First-principles data

Compound	Space group	experimental value	Functional	Result
Ti3NbGa2	P4/mmm	-	r2SCAN meta-GGA	DOS at the Fermi level 0.74 per eV per atom
Sc6FeZn5	Immm	-	r2SCAN meta-GGA	local magnetic moment on Fe 1.84 Bohr magnetons
Sr3Pa2ZrN6	C2/m	-	r2SCAN meta-GGA	E_f -1.6 eV per atom
Sc2MnPdC	P4/mmm	-	r2SCAN meta-GGA	distance between the nearest manganese and carbon atoms 1.92 Å; distance between the nearest scandium and carbon atoms 2.25 Å; distance between the nearest scandium and palladium atoms 2.96 Å
Ca2Pt6ZnB	R-3m	-	r2SCAN meta-GGA	distance between the nearest platinum and boron atoms 2.09 Å; distance between the nearest platinum and zinc atoms 2.55 Å; distance between the nearest calcium and platinum atoms 3.03 Å
PdTe	R-3m	-	r2SCAN+rVV10	Fermi-level DOS projected onto Pd 4d orbitals (per eV per Pd atom) 0.26; Fermi-level DOS projected onto Te 5s orbitals (per eV per Te atom) 0.023; Fermi-level DOS projected onto Te 5p orbitals (per eV per Te atom) 0.63
Ba2Cu2CmNbO8	P4/mmm	-	r2SCAN meta-GGA	net magnetic moment 0.00 μB per formula unit
Sc3ZrRu2	P4/mmm	-	r2SCAN meta-GGA	unscreened plasma energy of the conduction electrons 4.51 eV; lowest of the three principal unscreened plasma energies 3.21 eV; position of the lowest plasmon resonance 12.49 eV; plasmonic quality factor −ε_1/ε_2 at 633 nm 0.03; percentage of solar radiation absorbed by an opaque slab 42 %; daylight transmittance of a 10 nm film 28 %
Zr3GeO8	I-42m	-	r2SCAN shifted to the HSE06 gap	direct absorption onset at α = 1 μm⁻¹ 5.95 eV; calculated absorption onset relative to the band gap 0.23 eV; direct absorption onset at α = 10 μm⁻¹ 6.15 eV; absorption coefficient at 589 nm from direct transitions 0.00 per μm; ideal solar cell efficiency for a 0.5 μm thick absorber with direct absorption only 0.0 %
mullite-type Al8O5(BO4)(BO3)3	-	-	r2SCAN shifted to the HSE06 gap	zero-frequency electronic refractive index 1.59; electronic contribution to the dielectric constant 2.52; n at 589 nm 1.60; zero-frequency electronic birefringence Δn(0) 0.031; Δn at 589 nm 0.032; Abbe's number 87
Cs3TbTm2Te6	C2/m	-	r2SCAN+rVV10	energy spacing of the two uppermost valence bands 0.00 eV
1T'-WTe2	P2_1/m	WTe2 (Pmn21): Young's modulus 149.1 GPa (monolayer); WTe2 (orthorhombic, Pmn21): density 9.43 g/cm³ (298 K)	r2SCAN+rVV10	G 18.6 GPa; Young's modulus E 48.7 GPa; Poisson's ratio σ 0.31; theoretical density 9.23 g/cc; bulk modulus 30.2 GPa; A^U 32